{"compound": "non-crystalline InGaZnO4 formed by cooling at 3 kelvin per picosecond", "system": "Ga atom (bonded to 4 O; 2.40 Å from the defect) at interstitial H (charge -1; as a hydroxyl; nearest metals Ga at 2.4 Å, In at 2.4 Å, Zn at 2.4 Å, In at 2.7 Å and Ga at 3.4 Å)", "method": "r2SCAN", "remark": "such values missed their lab check; a learned potential made the glass; metals trap two of the electrons, and in HSE06 such forms are almost never as stable as charge +1; includes a lasting rearrangement of the glass", "gallium-71 quadrupolar coupling C_Q [MHz]": -24.1, "quadrupolar asymmetry": 0.76}